Simulation summary

| formula | space group | system | method | remark | a [Å] | lattice constant c [Å] | atomic volume change ΔΩ/Ω0 [%] |
|---|---|---|---|---|---|---|---|
| CrMo2CN2 | P-6m2 | P substituting for N, 1 in 8 | DFT (r2SCAN) | doubtful: the cells may be in different spin or electronic states, so their differences needn't come from the stated change | 2.897 | 8.320 | 6.017 |